{"compound": "α-quartz SiO2(10-10) with 7.6 vicinal silanols per nm²", "system": "etch step (*O)Si(OH)3 + H2O(g) + H2O(g) → *OH + H2O(g) + Si(OH)4(g) (H2O breaking the last Si-O back bond, with a second H2O as the proton's relay; once the site has reacted with 2 H2O), 1.31 nm² cell", "method": "r2SCAN+rVV10", "remark": "this method missed its lab check on barriers; a better way to the gas may need less; a higher saddle may lie on the way; other bonds change too", "overall barrier height (greatest energy of any state above any preceding one, desorption steps included) [eV]": 2.39}